Simulation summary

r2SCAN+U predicts that CuCoMnF6 in Pc has a largest atomic moment of 4.15 μB, a magnetisation of 0.00 T and a lead of parallel spins over the best other order of -41 meV per magnetic atom.
PBE+U predicts that Ag5Zn2Fe3O10 in C2/m has a density of 6.46 g/cm³ and a states at Fermi level of 0.47 per eV per atom.
r2SCAN+U predicts that CsMnF4 in Pbam has a calculated band gap of 1.94 eV.
r2SCAN+rVV10 gives MnSb2 in P43212 a net magnetic moment of 0.00 μB per atom.
r2SCAN+rVV10 gives LiBH4 in F-43m a formation energy of -0.31 eV per atom. As measured, LiBH4 (Pnma) has a formation enthalpy of -45.6 kcal/mol (298 K).
r2SCAN+rVV10 predicts that NiAsTe in P213 has a centre of the filled Ni d states of -2.56 eV.
r2SCAN gives Ni12H in P-3m1 a largest atomic moment of 0.85 μB, a magnetisation of 0.77 T, a size of the spin polarisation at Fermi level of 77 % and a lead of parallel spins over the best other order of 27 meV per magnetic atom.
r2SCAN+U predicts that La2NiRhO6 in P2_1/c has a density of 7.24 g/cm³ and an energy above competing phases of -26 meV/atom.
CAM-B3LYP gives TlNiF4 in I4_1/a a calculated band gap by CAM-B3LYP of 5.15 eV.
r2SCAN gives V3SiC in Cmcm a volume of 11.4 Å³ per atom.
PBE predicts that Mg3Zr2Sb3 in P63/mcm has a net magnetic moment of 0.00 μB per atom.
r2SCAN+rVV10 predicts that RbMnN2 in Fd-3m has a calculated band gap of 0.00 eV.
r2SCAN predicts that K5Co2S6 in C2/m has a largest atomic moment of 2.63 μB, a magnetisation of 0.00 T and a lead of parallel spins over the best other order of -25 meV per magnetic atom.
r2SCAN predicts that Y2Cu4P5 in I4/mmm has a density of 5.54 g/cm³, a cohesive energy of 4.44 eV/atom and a states at Fermi level of 0.25 per eV per atom.
r2SCAN+rVV10 with independent particles and HSE06's gap, at 589 nm predicts that MgCdI4 in Cm (gap: HSE06, wavelength: 589, thickness: 500) has a refractive index at 589 nm, if that lies below the direct gap of 2.05 and a birefringence at 589 nm, if that lies below the direct gap of 0.049.
r2SCAN+U+rVV10 predicts that Tl4Mg2FeCl11 in Amm2 has an energy above competing phases of 54 meV/atom.